Computed values

| compound | symmetry | functional | calculated onset above band gap [eV] | onset of direct absorption at 10 per μm [eV] | direct absorption at 589 nm [per μm] | efficiency of an ideal solar cell 0.5 μm thick by direct absorption [%] |
|---|---|---|---|---|---|---|
| orthorhombic ScCuPbS3 | Cmcm | r2SCAN shifted to the HSE06 gap + SOC | 0.58 | 2.63 | 0.00 | 10.7 |